Simulation summary

ligand-exchange reaction [Cu(C3H4N2)(H2O)3]⁺ + C3H4N2 → [Cu(C3H4N2)2]⁺ + 3 H2O in aqueous solution, ligand, in any protonation state: pyrazole by ωB97M-V/SMD//B3LYP-D4 with 12 explicit outer waters (remark: this method missed its lab check; the method's mean absolute error on like measurements is 1.8 log units) → log10 of the stability constant at 25 °C 1.0, standard free energy of reaction (ΔG°_r, 25 °C) -5.9 kJ mol⁻¹
clean (110) facet of W, reaction Mo(NtBu)2(NMe2)2 → Mo(NtBu)2(NMe2)* + NMe2* (Mo(NtBu)2(NMe2)2 = bis(tert-butylimido)bis(dimethylamido)molybdenum) at a full inhibitor layer of ethanol (bound by EtOH → C2H5O* + ½ H2; 6.7 per nm²), less one molecule per cell,, slab cell with a surface area of 1.48 nm² by optB88-vdW//r2SCAN+rVV10 (remark: not checked against measurements; a product has no bond to the surface, and might desorb; the reference layer relaxed to a lower form) → ΔE_rxn (separated reactants → adsorbed products) 0.56 eV
1T-HfS2-monolayer-supported Co4 cluster, lowest-energy isomer identified, without surface reaction by HSE06+D3(BJ)//r2SCAN+rVV10 (remark: the same calculation in r2SCAN+rVV10 missed its lab check; the program warned about an electronic state) → −E_form per atom of the adsorbed cluster, relative to isolated adatoms (positive = stable) -0.16 eV, mean adsorption energy per atom relative to free atoms (positive = exothermic) 2.42 eV
gas-phase reaction Hf(SiMe3)4 → Hf(SiMe3)3 + SiMe3 by a collision-limit estimate on r2SCAN-D4//PBE0-D3(BJ) (remark: not checked against measurements) → log10 of an upper bound on the high-pressure rate constant in s⁻¹ at 200 °C -6.6, log10 of an upper bound on the high-pressure rate constant in s⁻¹ at 300 °C -1.9, log10 of an upper bound on the high-pressure rate constant in s⁻¹ at 400 °C 1.4